Computed values

O loss from cyclo[C(CH2O)CHCHCHCH]* to the surface, giving cyclo[C(CH2)CHCHCHCH]* + O*, on Ir(100)
functional: harmonic transition-state theory on RPBE//rev-vdW-DF2
remark: the barrier may be too low, as DFT didn't follow the whole path
log10 of the forward rate coefficient in s⁻¹ at 200 °C: 5.5
log10 of the forward rate coefficient in s⁻¹ at 300 °C: 6.9
log10 of the forward rate coefficient in s⁻¹ at 400 °C: 7.9
log10 of the reverse reaction rate per site in s⁻¹ at unit coverages and 300 °C: 3.4

acac dissociation from adsorbed Rh(acac)(CO)2 into Rh(CO)2* + acac* on Al-precovered Rh(211) (5.6 Al/nm²), 1.78 nm² cell, acac: acetylacetonate
functional: harmonic transition-state theory on RPBE//rev-vdW-DF2
remark: it may split as it lands; the barrier may be too high, as the path starts above the reactants' lowest state; may be too fast, as any rise to the separated fragments isn't counted; further bonds break past the saddle
log10 of the forward rate coefficient in s⁻¹ at 200 °C: 0.9
log10 of the forward rate coefficient in s⁻¹ at 300 °C: 3.3
log10 of the forward rate coefficient in s⁻¹ at 400 °C: 5.0

the reaction Ru(CH2CHCHCH2)(PhEt)* → Ru(CH2CHCCH2)(PhEt)* + H* on Ru(10-15) precovered with 5.9 NH per nm², 1.69 nm² cell, PhEt: ethylbenzene
functional: harmonic transition-state theory on r²SCAN+rVV10//rev-vdW-DF2
remark: the same calculation in rev-vdW-DF2 missed its lab check on clean surfaces' barriers; the layer rearranges into a higher form than its reference, and a lower one may exist; the search may have missed a lower arrangement of the layer; may be too fast, as any rise to the separated fragments isn't counted
log10 of the forward rate coefficient in s⁻¹ at 200 °C: -3.2
log10 of the forward rate coefficient in s⁻¹ at 300 °C: -0.2
log10 of the forward rate coefficient in s⁻¹ at 400 °C: 1.9
log10 of the reactive uptake coefficient at 300 °C, excluding site blocking by the layer: 0.0

reaction MoHCp(CO)3* → MoCp(CO)3* + H* on Mo(110) precovered with 9.1 NH per nm², simulation cell of 1.75 nm² in the surface plane
functional: harmonic transition-state theory on r²SCAN+rVV10//rev-vdW-DF2
remark: the same calculation in rev-vdW-DF2 missed its lab check on clean surfaces' barriers; an adsorbed state may be short-lived; it may split as it lands; the layer has a lower arrangement that the search missed; no saddle was found on the path; may be too fast, as any rise to the separated fragments isn't counted
log10 of the forward rate coefficient in s⁻¹ at 200 °C: 11.2
log10 of the forward rate coefficient in s⁻¹ at 300 °C: 11.6
log10 of the forward rate coefficient in s⁻¹ at 400 °C: 12.0